First-principles data

Pt2Hf7N6 (0001) (R-3m), slab: large
functional: r2SCAN
DFT-r2SCAN adsorption energy of atomic fluorine: 0.03 eV

Cu5Sb4Te5 (Imm2), (100) surface
functional: r2SCAN
DFT-r2SCAN adsorption energy of atomic fluorine: -0.36 eV